## HgGeN₂ (P3m1, no. 156)
PBEsol results
a-axis length: 3.271 Å
length of lattice vector c: 5.924 Å

## ordered Mg₀.₈Zn₀.₂O(100) (C2/m, no. 12), 8.6-Å-thick slab
PBEsol results
E_vac − E_VBM: 4.4 eV